Computed values

Formula; Case; Method; Remark; log10 of the first-order rate constant for desorption of the gaseous product in s⁻¹ at 250 °C
(101)-oriented α-cristobalite SiO₂ with surface Si–H species at an areal density of 4.9 nm⁻²; reaction Si-H* + HfCl4 → Si-Cl* + HfHCl3, 1.63 nm² surface unit cell, gas-phase pressure of 10 Pa; transition-state theory on HSE06-D3(BJ)//r2SCAN+rVV10; not checked against measurements; 12.6